Computed values

PET-OMat-S (machine-learned potential) gives the (110) surface of Y2Pd2Cu3 (C2/m) (7.7 Å film) a specific surface energy of 1.33 J/m^2.

PET-MAD-S 1.6 (machine-learned potential) gives a Si(Ge) center in cubic SrLaAuGe (F4̄3m, no. 216) (1 out of 8) a substitution energy of 0.57 eV.

GAM gives tetragonal Rb₂ZrCl₄Br₂(101) (I4/m, no. 87) (6.0 Å thick film) an ionization energy of 6.73 eV.

r²SCAN predicts that the (010) surface of La2InGe (Amm2) (9.2 Å film) has a density of states N(E) averaged over approximately E_F ± 0.2 eV of 1.036 states/eV per atom.